Computed values

rutile GeO2 in P42/mnm, vacancy on O's site, neutral, 1e20 defects/cm³, averaged over directions
functional: r2SCAN + T-matrix and Boltzmann transport
remark: this method missed its lab check; a lower structure may have been missed; this charge state may not be the stable one
relative reduction in κ<sub>ph</sub> (300 K): 31 %
additional thermal resistivity at 300 K: 8.3 m K/kW

subsurface interstitial N under the Si-terminated MnP-type RhSi(011) surface, axes b < a < c, the most weakly bound atom of an adsorbed layer of 5.1 N atoms/nm² (4 per cell), with the others left on the surface, most stable site up to 2.15 Å deep
functional: rev-vdW-DF2
frequency ν of the softest of the three localized N modes with the host held fixed: 368 1/cm
N local vibrational mode (LVM) frequency, middle of three, host frozen: 572 1/cm
frozen-host frequency of the hardest of the three vibrational modes of the nitrogen atom: 727 1/cm

slab model of the antipolar orthorhombic Pbca Hf<sub>0.5</sub>Zr<sub>0.5</sub>O<sub>2</sub> (100) surface (free-standing, 6 cation layers), hkl relative to a 10.0 Å × 5.2 Å × 5.1 Å cell, alternating Hf and Zr cation planes, each surface covered with 2 HF per 27 Å² cell
functional: one-shot HSE06 on r2SCAN+rVV10 orbitals and geometries
remark: not checked against measurements
surface energy (mean of both faces, relative to the crystal and free HF at 0 K): -0.81 J/m^2
E<sub>form</sub> from bulk monoclinic P21/c and free molecular HF at 0 K: -169.2 meV per cation
total energy of the corresponding bulk phase relative to the bulk m-phase (P21/c): 54.8 meV per cation

amorphous In-Ga-Zn-O (In:Ga:Zn = 5:1:6), O atom (bonded to 2 In, 1 Ga and 1 Zn; 3.26 Å from the defect) at interstitial H (charge -1; as a hydroxyl; nearest metals Zn at 2.3 Å, Zn at 2.6 Å, In at 2.7 Å, In at 2.9 Å and In at 2.9 Å)
functional: DFT-r2SCAN
remark: not checked against measurements; a learned potential made the glass; it may ionize in a larger cell; metals trap two of the electrons, and in HSE06 such forms are almost never as stable as charge +1; includes a lasting rearrangement of the glass; without the cell's charged background, about 0.2 eV higher per unit of positive charge; with the core hole its sign may differ
initial-state oxygen 1s core-electron binding energy minus its mean value in the film without defects: -0.14 eV
O 1s binding energy shift without final-state effects, relative to the same atom in the absence of the defect: 0.00 eV

bilayer of SnSSe (S-Sn-Se from the bottom) on SnSSe (Se-Sn-S from the bottom) in AcB CbA stacking, stacking notation starts at the bottom, capitals mark anions
functional: rev-vdW-DF2
remark: not checked against measurements
VB edge position relative to E<sub>vac</sub> on the upper side: -6.182 eV
E<sub>C</sub> − E<sub>vac</sub>,top: -5.537 eV

vacancy-compensated Nd-doped Pca2₁ ZrO<sub>2</sub>, Nd on 6.25% of cation sites and vacancies on 1.56% of O sites, lattice-matched to the polar phase's (111) plane under -2% biaxial strain, own minimum-energy orientation, cation disorder from a single Zr<sub>30</sub>Nd<sub>2</sub>O<sub>63</sub> SQS
functional: r2SCAN+rVV10
volume/cation: 33.90 Å3
average in-plane normal stress, (σ<sub>1</sub> + σ<sub>2</sub>)/2, tension positive: -6.7 GPa

fluorinated Y<sub>2</sub>O<sub>3</sub>(111) surface of the bixbyite phase at a F coverage of 3.1 nm⁻², reaction Y* + 3 F* + 2 PMe3(g) → Y vacancy + YF3(PMe3)2(g) at a top Y atom (originally bonded to 3 O and 3 F), surface unit cell of 1.94 nm²
functional: RPBE//r2SCAN+rVV10
remark: not checked against measurements
ΔE<sub>rxn</sub> per atom removed (overall reaction): 4.66 eV

H-terminated Si<sub>0.5</sub>Ge<sub>0.5</sub>(100)-(2×1) (one H per dimer atom), Ga atom (in Cl3Ga; bonded to 3 Cl, and to Ge of the surface) of reacted GaCl3 (inserted into a surface Ge-Si bond), θ = 0.82 nm⁻²
functional: r2SCAN on r2SCAN+rVV10 geometries
remark: one random arrangement of the alloy; other products may be lower
Bader atomic charge q(Ga) in the electronic ground state: 1.17 e
Bader charge of Ga with the core hole (hole charge included): 1.28 e
increase in the adsorbate's Bader electron population with the core hole (an overestimate of the charge transfer): 0.55

m-HfO<sub>2</sub>, defect pair of silicon on the hafnium site and titanium on the hafnium site (Si<sub>Hf</sub>–Ti<sub>Hf</sub>), charge -1, spin 1/2, about C1 symmetry, nucleus: O with 1 Ti at 2.07 Å and 3 Hf at 2.17 to 2.26 Å, 2.07 Å from the atom with the most spin
functional: PBEsol on HSE06 geometries
Fermi contact hyperfine coupling a<sub>iso</sub> of ¹⁷O: 2.85 MHz
uniaxial hyperfine constant b of the oxygen-17 nucleus (A∥ = a + 2b): -1.46 MHz
atomic spin population (Voronoi partitioning): 0.010 electrons

monatomic hydrogen adsorbed on the Si-terminated (112) facet of tetragonal-phase MoSi<sub>2</sub> after adsorption of 6.5 bromine atoms per square nanometer, 1.24 nm² surface supercell
functional: optB88-vdW//rev-vdW-DF2
remark: the same calculation in rev-vdW-DF2 missed its lab check on clean surfaces; the surface itself rearranges; the layer has a lower arrangement that the search missed
ΔE<sub>f</sub> (vs. H<sub>2</sub>(g)): -0.13 eV
adsorption energy relative to that on the clean surface (positive = destabilized): 0.40 eV

amorphous In-Ga mixed oxide with a molar In-to-Ga ratio of 1:5, O atom (bonded to 3 Ga at 1.85 to 1.87 Å) (the higher in coupling of 2 such), quenched structure 3, no defects
functional: DFT-r2SCAN
remark: such values missed their lab check; a learned potential made the glass
¹⁷O quadrupole coupling constant (C_Q): 7.01 MHz
electric field gradient asymmetry parameter: 0.18

interstitial carbon close to the interface of nitridated SiO<sub>2</sub> on the polar faces of 4H-SiC, 5.5 Å into the amorphous SiO2 from interface 1, the Si face, (0001), of 4H-SiC against nitrided SiO2, bonded to 1 O + 1 Si at charge +2, bonded to 1 O + 2 Si at charge -1
functional: DFT-HSE06
remark: one site in one model; a metastable level; includes a wider rearrangement of the stack; this method missed its lab check
thermodynamic transition level ε(+1/0) relative to the valence band maximum of amorphous SiO<sub>2</sub>: 2.65 eV
separation between the amorphous SiO<sub>2</sub> conduction-band edge and the +1/0 trap level, E<sub>C</sub> − E<sub>t</sub>: 4.83 eV

amorphous In-Ga oxide (In:Ga = 1:2), Ga atom (bonded to 4 O; 2.50 Å from the defect) at interstitial H (charge -1; as a hydroxyl; nearest metals Ga at 2.4 Å, Ga at 2.4 Å, Ga at 2.5 Å, In at 2.6 Å and Ga at 3.1 Å)
functional: DFT-r2SCAN
remark: such values missed their lab check; a learned potential made the glass; metals trap two of the electrons, and in HSE06 such forms are almost never as stable as charge +1; includes a lasting rearrangement of the glass
⁷¹Ga C_Q: 13.9 MHz
electric field gradient asymmetry parameter: 0.59

NV in No. 225, brittle cleavage parallel to the (110) crystallographic plane, cleavage across an interplanar gap of 1.45 Å, exposing V and N atoms on each side
functional: DFT-r2SCAN
remark: not checked against measurements; a lower magnetic state may have been missed; in r2SCAN the structure is unstable, or nearly so, even before it's strained; may depend on the slab's thickness; r2SCAN probably overstates the clean faces' magnetism
relaxed cleavage energy (sum over both faces, 1×1 cell): 2.83 J/m^2

amorphous Ga-Zn oxide (Ga:Zn = 2:1), O atom (bonded to 2 Ga and 1 Zn; 2.75 Å from the defect) (the higher in coupling of 2 such) at an O vacancy (charge 0; the missing O was bonded to 3 Ga; nearest metals Ga at 1.4 Å, Ga at 1.6 Å, Ga at 2.0 Å, Zn at 3.4 Å and Ga at 3.5 Å)
functional: HSE06 on r2SCAN geometries
remark: such values missed their lab check; a learned potential made the glass
¹⁷O quadrupole coupling constant (C_Q): 5.72 MHz

amorphous In-Zn oxide (In:Zn = 1:5), O atom (bonded to 2 In and 2 Zn; 3.57 Å from the defect) at interstitial H (charge +1; as a hydroxyl; nearest metals Zn at 2.3 Å, Zn at 2.4 Å, Zn at 2.8 Å, Zn at 2.8 Å and Zn at 2.8 Å)
functional: DFT-r2SCAN
remark: such values missed their lab check; a learned potential made the glass
¹⁷O quadrupole coupling constant (C_Q): 1.88 MHz
electric field gradient asymmetry parameter: 0.43